Computed values

| Compound | Symmetry | Case | Theory | Remark | Result |
|---|---|---|---|---|---|
| nickel silicide (NiSi) | Pnma, #62 | Pd-for-Si substitution (Pd_Si) | LAK + defect scattering theory | not checked against measurements | average residual resistivity per at.% over crystal directions, dilute limit 12.9 μΩ cm per at.% |
| ordered Hf0.5Zr0.5O2 | Pc, #7 | H in an interstitial position paired with a F-for-O substitution (H_i–F_O), polar orthorhombic phase, Hf and Zr in alternate (001) planes, charge +1, spin 1/2, on the O site with 1 Hf and 2 Zr at a mean 2.11 Å, about C1 symmetry, nucleus: Zr with 7 O at 2.07 to 2.21 Å, 3.34 Å from the atom with the most spin | HSE06 | hardly checked against measurements for such a metal; this charge is never the stable one; the orbital term is left out, and may be large; the isotropic part lacks core polarization | ⁹¹Zr anisotropic hyperfine coupling constant b (A∥ = a + 2b) -2.58 MHz |
| free-standing HfO2 slab (parent phase: polar orthorhombic Pca21, orientation: (101), cation layers: 8) | - | polar direction c, 36 Å² surface cell with 1 H⁺ attached to the negative face and 1 OH⁻ to the positive face | one-shot HSE06 on r2SCAN+rVV10 orbitals and geometries | not checked against measurements; sensitive to the arrangement of H; the k-mesh can miss a band edge | EA (bulk band edge, positive polar face) 0.96 eV; EA (bulk band edge, negative polar face) 0.76 eV |
| isolated Cs⁰–Pt⁰ atom pair | - | head-on approach along the lowest potential curve found, at the stated c.m. energy | scalar-relativistic LDA | not checked against measurements | minimum internuclear distance at a collision energy of 300 eV 1.026 Å; minimum internuclear distance at a collision energy of 1000 eV 0.772 Å; minimum internuclear distance at a collision energy of 3000 eV 0.569 Å |
| free-standing α-Al2O3(10-10) slab (corundum, R-3c) with 12 cation layers | - | indices based on a 4.8 × 4.8 × 13.0 Å unit cell, bare surfaces | r2SCAN+rVV10 | not checked against measurements | γ_surf (mean of both faces) 2.66 J/m^2; energy relative to the bulk α (corundum, R-3c) phase 425.8 meV per cation; absolute vacuum-level difference between the two surfaces 0.00 eV |
| gas-phase reaction Ga(NCO)3 → Ga(NCO)2 + NCO | - | - | PBE0-D3(BJ) | - | interatomic distance from gallium to the nitrogen atom of the leaving ligand in the reactant 1.798 Å; sum of Wiberg-Mayer bond orders to the leaving ligand 0.83; relaxed force constant of the breaking bond 341 N/m; Σq_Bader over the atoms of the leaving ligand, reactant state -0.62 e; electronic dissociation energy with fragments kept at their geometries in the reactant 428 kJ mol⁻¹ |
| gaseous RhCp(CO)(NMe3)⁺ | - | doublet, cation of: carbonyl(cyclopentadienyl)(trimethylamine)rhodium | ωB97X-D3(BJ) | - | Hirshfeld fragment spin population ρ_spin of the carbonyl ligand 0.05; Hirshfeld spin population on the trimethylamine ligand 0.04 |
| N on O's site in amorphous InGaZnO4 | - | at an O site originally bonded to Zn at 1.97 Å, Ga at 2.01 Å, In at 2.11 Å, In at 2.54 Å | r2SCAN | a learned potential made the glass; not checked against measurements, and a related check on crystals missed; the RPA puts such levels lower in energy; one site in one model | (+/−) charge transition level below the CBM 0.67 eV |
| strontium zinc antimonide (SrZnSb2) | Pnma, #62 | structure optimized with r2SCAN, axes chosen so that a > c > b | PBEsol | without dispersion, so weakly bound layers or chains may lie too far apart; its Fermi surface is small, so slight doping could change this greatly | ballistic-limit conductance per cross-sectional area, current crossing the (111) plane 0.0436 ×10¹⁵ S/m² |
| molybdenum silicide (Mo3Si) | Pm-3n, #223 | substitutional O (O_Mo) in the off-centre configuration | PBEsol | not checked against measurements | relative formation energy of O (most stable site = 0) under extreme Mo-rich conditions, at which a native defect forms at no energy cost 0.89 eV; relative formation energy of O (most stable site = 0) under extreme Si-rich conditions, at which a native defect forms at no energy cost 0.00 eV; formation energy relative to the most stable O site, at the midpoint of the chemical potential range 0.07 eV |
| C interstitial at the 48.9° asymmetric Σ51 (1 -4 0)/(-10 -2 7) grain boundary in bcc Mo | - | MLFF-screened site, rank 2 out of 123 counting from the most stable, areal solute concentration 0.81 atoms/nm² | r2SCAN | - | min. C-Mo interatomic distance, d_min 2.08 Å; Bader charge q_B of the C impurity -1.48 e; Voronoi polyhedron volume of the C impurity 10.2 Å3 |
| the gas-phase dissociation BH(PH3) → BH + PH3 | - | - | PBE0-D3(BJ)//ωB97X-D3(BJ) | not checked against measurements | BDE at 0 K 1.38 eV |